compound, system, functional, remark, short lattice constant of the pseudocubic cell [Å], middle pseudocubic lattice parameter [Å], longest pseudocubic lattice constant [Å]
"m-phase ZrO2 (P21/c), Ca dopant at 3.12% of cation sites, O vacancies at 1.56% (charge-compensating) and 1.56% (uncompensated) of O sites", "fully relaxed Zr31CaO62 supercell, one special quasi-random structure", HSE06 hybrid DFT, not checked against measurements, 5.158, 5.199, 5.327
"t-Hf0.5Zr0.5O2 (space group P42/nmc) with 6.25% Y on cation sites, 1.56% compensating V_O and 3.12% uncompensated V_O, each per O site", "fully relaxed Hf15Zr15Y2O61 supercell, one special quasi-random structure", r2SCAN+rVV10, not checked against measurements, 5.079, 5.082, 5.160